Simulation summary

Rh3B2 (Fdd2) by r2SCAN => unscreened plasma energy of free electrons 4.95 eV, least unscreened plasma energy over polarisations 4.21 eV, plasmonic quality −ε1/ε2 at 633 nm 0.19, sunlight absorbed by an opaque piece 40 %, daylight through a 10 nm film 29 %, width of hyperbolic range 0.00 eV
Mg3NiCu2 (Cmmm) by r2SCAN => electrons per atom (filled shells, Ni 3d) 9.1, band centre from the Fermi level (filled shells, Ni 3d) -1.48 eV, electrons per atom (filled shells, Cu 3d) 9.9, band centre from the Fermi level (filled shells, Cu 3d) -3.20 eV
Zr2Pt2Al (P4/mbm) by r2SCAN => reflectance (450 nm) 53 %, reflectance (550 nm) 54 %, reflectance (633 nm) 54 %, reflectance (650 nm) 55 %
Pt5TlSi (P4/mmm) by r2SCAN => calculated band gap 0.00 eV